Calculated properties

Cu2AlBSe4 (space group I-4), (102) surface | r2SCAN+rVV10 | surface energy σ 0.60 J/m2
Ni2In-type dicobalt germanide(10-12) surface | r2SCAN (remark: perhaps lowered by a distortion) | surface energy σ 1.40 J/m2
CuSc5S8 (space group F-43m), (310) surface | r2SCAN | surface energy σ 0.66 J/m2
Rh2Au(01-14) surface (space group P-3m1) | r2SCAN | surface energy σ 1.76 J/m2
Th3Ni3Sn4 (space group I-43d), (211) surface, no spin | r2SCAN | surface energy σ 1.26 J/m2
ZrFeSi(101) surface (space group Pnma) | r2SCAN | surface energy σ 2.25 J/m2
scheelite-type calcium molybdenum oxide(001) surface | r2SCAN+rVV10 | surface energy σ 0.72 J/m2
Ac3InS6(021) surface (space group Cmc2_1) | r2SCAN+rVV10 | surface energy σ 0.74 J/m2
Mn4Fe2Ga3(001) surface (space group C2/m) | r2SCAN | surface energy σ 1.67 J/m2
anti-rutile dititanium nitride(310) surface | r2SCAN | surface energy σ 2.61 J/m2
TiCu3Zn(100) surface (space group Cmcm) | r2SCAN | surface energy σ 1.75 J/m2
beta′-molybdic oxide(001) surface | r2SCAN | surface energy σ 0.29 J/m2
Sm3Au3Bi4(310) surface (space group I-43d) | r2SCAN | surface energy σ 0.82 J/m2
BiScS3(11-20) surface (space group R3c) | r2SCAN | surface energy σ 0.61 J/m2
Gd4Co3Ga16(103) surface (space group P4/mmm) | r2SCAN | surface energy σ 1.30 J/m2
monoclinic LiYO2(121) surface (space group P2_1/c) | r2SCAN | surface energy σ 0.99 J/m2
Cs2HgAlBr6(311) surface (space group Fm-3m) | r2SCAN+rVV10 (remark: perhaps lowered by a distortion) | surface energy σ 0.20 J/m2
Sr3CaIr2O9(01-11) surface (space group P-3m1) | r2SCAN (remark: perhaps lowered by a distortion) | surface energy σ 1.16 J/m2
Fe5Ge(01-12) surface (space group P-3m1) | r2SCAN | surface energy σ 2.06 J/m2
Zr3O3N2 (space group Cmcm), (010) surface | r2SCAN | surface energy σ 1.19 J/m2
NaCd4P3(0001) surface (space group R-3m) | r2SCAN+rVV10 (remark: may be polar) | surface energy σ 0.61 J/m2
NaBa3Ti5Ta3O21(112) surface (space group Cmc2_1) | r2SCAN | surface energy σ 1.06 J/m2
Fe3GaAl(02-21) surface (space group R-3m) | r2SCAN (remark: perhaps lowered by a distortion) | surface energy σ 1.75 J/m2
ScTe5(001) surface (space group P-1) | r2SCAN | surface energy σ 0.16 J/m2
YScSe3 (space group Pnma), (121) surface | r2SCAN | surface energy σ 0.61 J/m2
Ca3SiN3(0001) surface (space group R-3) | r2SCAN | surface energy σ 0.94 J/m2
Ba10Sb4O3(101) surface (space group I4/mmm) | r2SCAN | surface energy σ 0.41 J/m2
YMg2In3 (space group Pmmm), (103) surface | r2SCAN | surface energy σ 0.75 J/m2
Ti2ON2(1-31) surface (space group P1) | r2SCAN | surface energy σ 1.24 J/m2
ScTi(10-10) surface (space group P-6m2) | r2SCAN | surface energy σ 1.50 J/m2
ZnInAsSe(11-20) surface (space group R3m) | r2SCAN+rVV10 | surface energy σ 0.57 J/m2
Ag2AsSe3(010) surface (space group P-1) | r2SCAN | surface energy σ 0.14 J/m2